Calculated properties

Al₄PSbAs₂ [I-4] by GFN1-xTB (tight binding) → volume per atom 22 Å^3/atom
NaBiS2 [Fdd2] by LDA (remark: doubtful) → volume per atom 23 Å^3/atom
lanthanum iron cobalt silicide (La₂FeCoSi₂) [P-4m2] by PBEsol → volume per atom 19 Å^3/atom
Pd4SnPbGe2 [Cc] by PET-OMAD-S (machine-learned potential) → volume per atom 18 Å^3/atom